First-principles data

Compound & Symmetry & Case & Theory & Quadrupole splitting ΔEQ of Ir [mm/s] & EFG tensor eigenvalue Vzz for Ir [×10²¹ V/m²] & Ir-site field-gradient asymmetry parameter \\
\hline
VIrSi & P-6m2 & 193Ir Mössbauer resonance & r2SCAN & 2.05 & 13.3 & 0.00 \\